First-principles data

HSE12s gives a W₂K₂O₇(010) slab (P2₁/c) (t_film = 6.9 Å) a calculated minimum direct energy gap of 4.668 eV.